Calculated properties

[DFT (LDA)] Li2PbF6(11-20) surface (P-31m, trigonal), 10.1 Å thick: IP = 7.8 eV
[MS-PBEl] L12 Fe3Ge, Zr_Fe, Zr doping level: 4.17%: electronic DOS in a window of about ±0.4 eV centered on the Fermi energy = 0.596 states/eV per atom, spin polarisation near the Fermi level = -7.67 %, net spin magnetic moment per cell = 51.74 μ_B, maximum spin magnetic moment on a single atom = 2.493 μ_B
[hybrid DFT (HSE06)] UB2C (Pmma, orthorhombic): computed band-gap energy = 0.0 eV; vs measured: UB2C (β, rhombohedral, R-3m): band gap 0 eV (a metal, no gap)
[DFT (r2SCAN)] Cu2ZnSnSe2Te2 (Fmm2): electronic DOS in a window of about ±0.4 eV centered on the Fermi energy = 0.148 states/eV per atom